Computed values

r2SCAN+U, with Eu²⁺ and U = 5 eV predicts that trigonal EuSiF₆ (P-31c, trigonal) has a lowest-lying empty 4f level position calculated with r2SCAN + Hubbard U of 15.1 eV and an uppermost filled 4f level position calculated with r2SCAN + Hubbard U of 4.2 eV.
r2SCAN+U, with Ce⁴⁺ and U = 5 eV predicts that SrCeN2 (Pmm2) (U: 5, valence: 4) has a lowest-lying empty 4f level position calculated with r2SCAN + Hubbard U of 0.5 eV.
r2SCAN+U, with Eu²⁺ and U = 5 eV gives hexagonal BiEu₂As (P6₃/mmc, hexagonal) a lowest-lying empty 4f level position calculated with r2SCAN + Hubbard U of 9.5 eV and an uppermost filled 4f level position calculated with r2SCAN + Hubbard U of -0.8 eV.
r2SCAN+U, with Eu²⁺ and U = 5 eV gives orthorhombic Eu₂SiO₄ (C222₁, orthorhombic) a lowest-lying empty 4f level position calculated with r2SCAN + Hubbard U of 12.3 eV and an uppermost filled 4f level position calculated with r2SCAN + Hubbard U of 2.4 eV.
r2SCAN+U, with Eu²⁺ and U = 5 eV predicts that rhombohedral Zr₂EuSrO₆ (R32, rhombohedral) has a lowest-lying empty 4f level position calculated with r2SCAN + Hubbard U of 12.9 eV and an uppermost filled 4f level position calculated with r2SCAN + Hubbard U of 2.1 eV.
r2SCAN+U, with Eu²⁺ and U = 5 eV predicts that K2Eu2OTe2 (I4/mmm) has a lowest-lying empty 4f level position calculated with r2SCAN + Hubbard U of 10.8 eV and an uppermost filled 4f level position calculated with r2SCAN + Hubbard U of 0.7 eV.
r2SCAN+U, with Eu²⁺ and U = 5 eV gives rhombohedral AuRh₃Eu₂ (R-3m, rhombohedral) a lowest-lying empty 4f level position calculated with r2SCAN + Hubbard U of 8.8 eV and an uppermost filled 4f level position calculated with r2SCAN + Hubbard U of -1.1 eV.
r2SCAN+U, with Eu²⁺ and U = 5 eV gives cubic EuF₂ a lowest-lying empty 4f level position calculated with r2SCAN + Hubbard U of 15.6 eV and an uppermost filled 4f level position calculated with r2SCAN + Hubbard U of 4.8 eV.